DFT results

In the lab, PbTe (Fm-3m) shows a bulk modulus of 39.8 GPa. Calculations on rock-salt PbTe [Fm-3m] with LDA yield a bulk modulus B0 of 49 GPa.